DFT results

HSE06 run on an O vacancy with added F near the interface of orthorhombic Hf0.5Zr0.5O2(100) on amorphous SiO2, 5.7 Å into the amorphous SiO2 from interface 1 (remark: one site in one model; includes a wider rearrangement of the stack; not checked against measurements) finished: F binding energy at fixed charge state q = +1 (free-atom reference, positive = bound) = 5.45 eV, binding energy (positive if bound) relative to a free F atom (Fermi level at the VBM of orthorhombic Hf0.5Zr0.5O2) = 2.07 eV, binding energy (positive if bound) relative to a free F atom (Fermi level at mid-gap of orthorhombic Hf0.5Zr0.5O2) = 4.86 eV